First-principles data

## a-Al$_{2}$O$_{3}$ functionalized with OH at 7.2 groups/nm², surface Al atom (bonded to 5 O, and to N of the adsorbate; 1.9 Å below the adsorbate-free surface's top heavy atom) beside intact adsorbed pyridine, adsorbed at a surface density of 0.90 × 10¹⁴ per cm²
r²SCAN+rVV10 results
remark: one small patch, and a learned potential made the glass; the surface is metastable, as it has a lower form
shortest bond length Al-O: 1.83 Å
longest bond length Al-O: 2.15 Å
bond length Al-N (to the adsorbate): 2.04 Å